First-principles data

AgCuIn2SeS3 (P1) was studied in DFT-r2SCAN, where its effective mass of electrons equals 0.08 m₀.
Within SevenNet-0 (machine-learned potential), NbAsP (C2/m) (+3.6% shear strain between [001] and [010]) (remark: without LO-TO splitting) is found to have a highest Γ-point phonon frequency of 288 1/cm.
Within DFT-HSE06, ordered Ge0.5Si0.5O2 (Cmmm) ((001) in-plane biaxial strain of +1%) is found to have a computed minimum direct energy gap of 5.113 eV.
Within DFT-PBEsol, WS3 (Imma) is found to have a formation energy per atom of -0.32 eV/atom.
Within SevenNet-l3i5 (machine-learned potential), MgSc3O (Pm-3m) (under +1.5% shear between [110] and [001]) is found to have a lowest optical phonon frequency at Γ (imaginary shown as negative) of 71.38 1/cm.
Within rVV10, In2SnGeTe6 (P31m) is found to have a bulk modulus K of 26 GPa.
Sc2Te (P4/nmm) was studied in MACE-MPA-0 (machine-learned potential), where its formation energy per atom equals -0.72 eV/atom.
Within DFT-PBEsol, PdCuMg2 (P4/mmm) is found to have an atomic volume of 15.3 Å³ per atom.
ZnZr3Ti2 (P4/mmm) was studied in DFT-r2SCAN, where its out-of-plane (c-axis) ρλ product equals 17.75 10⁻¹⁶ Ω m².
Within DFT (LDA), WPt5 (P-62m) (at 3 GPa) is found to have an atomic volume of 14.6 Å³ per atom.
B2NP (Pmn21) was studied in r2SCAN+D4, where its effective mass of electrons equals 0.62 m₀.
AgCu2Al (P-6m2) was studied in DFT-r2SCAN, where its bulk modulus K equals 127 GPa.